Within r2SCAN, MgRu (P4/mmm) (no spin) is found to have an E_form of 0.25 eV per atom.
Within HSEsol, F2 O2 (C2, #5) is found to have an E_form of 0.03 eV per atom.
Within r2SCAN, P2 Rh2 Sr1 (I4/mmm, #139) is found to have an E_form of -1.05 eV per atom.
Ag4 Cl1 (Cmcm, #63) was studied in rev-vdW-DF2, where its E_form equals -0.16 eV per atom.
Cu3 Sb1 Te3 W1 (R3m, #160) was studied in r2SCAN, where its E_form equals -0.03 eV per atom.
Within rev-vdW-DF2, Sb1 Te4 (R-3m, #166) is found to have an E_form of -0.01 eV per atom.
Si1 Te3 Tl2 (Pnma, #62) was studied in r2SCAN+rVV10, where its E_form equals -0.23 eV per atom.
Ta2Se (C2/m) was studied in r2SCAN, where its E_form equals -0.37 eV per atom.
Within r2SCAN+U, Bi3Fe2GaO9 (Cc) is found to have an E_form of -1.60 eV per atom.
Ir1 Pt2 Se5 Te1 (Pnma, #62) was studied in r2SCAN, where its E_form equals -0.42 eV per atom.
Within r2SCAN, Fe2 Ni1 (I4/mmm, #139) is found to have an E_form of -0.05 eV per atom.
O3 W1 (R3c, #161) was studied in r2SCAN, where its E_form equals -2.30 eV per atom. In experiments on O3 W1 (P21/c), the formation enthalpy is -194 kcal/mol, or -2.1 eV/atom (298 K).
Within r2SCAN, Na1 O9 Sr2 Ta3 (P-3c1, #165) is found to have an E_form of -3.08 eV per atom.
As4 Sc5 Te1 (Immm, #71) was studied in r2SCAN, where its E_form equals -1.55 eV per atom.
Within r2SCAN, Cu1 Pt1 Si1 (Pnma, #62) is found to have an E_form of -0.39 eV per atom.
Within r2SCAN, C2 Hf1 N2 Nb2 Ta1 (I4/mmm, #139) is found to have an E_form of -1.05 eV per atom.
Within r2SCAN+rVV10, Cs2 F5 Nb1 O2 (Fmm2, #42) is found to have an E_form of -2.90 eV per atom.
Within r2SCAN+U, Ca1 Co1 O5 Rh2 (Cmcm, #63) is found to have an E_form of -1.57 eV per atom.
As1 La3 O12 V2 (C2/c, #15) was studied in r2SCAN, where its E_form equals -3.05 eV per atom.
Within r2SCAN+rVV10, Bi1 Mg2 O6 V1 (Pnma, #62) is found to have an E_form of -2.52 eV per atom.
Within r2SCAN, Ge1 Li3 Pt4 (Cmmm, #65) is found to have an E_form of -0.65 eV per atom.
Within r2SCAN, Sc1 Se2 (C2/m, #12) is found to have an E_form of -1.54 eV per atom.
Within HSE06, Hf2 In6 Li6 Ni8 Pb2 Ti1 Zr5 (R3m, #160) is found to have an E_form of -0.44 eV per atom.
As4 Cu1 La1 Th2 (I-42d, #122) was studied in r2SCAN, where its E_form equals -1.35 eV per atom.